Simulation summary

crystal & case & theory & remark & mean length of the stretching bonds [Å] & Cartesian force constant between the bond's two atoms (along the bond) [eV/Å²] \\
\hline
α-cristobalite SiO2(101) with 4.9 single silanols per nm² & band of the Ru-O stretch of OH bonded to Ru (mixed with the Ru-O stretch of O bonded to Ru and Si; one mode per cell) at the reacting site after the step O-Ru(C5H5)* + H2O + H2O → O-Ru(OH)* + CpH + H2O (earlier: RuCp2 binds at O-H and loses Cp as CpH), 1.6 nm² cell & r2SCAN+rVV10 & the product may have lower forms & 1.947 & 16.4 \\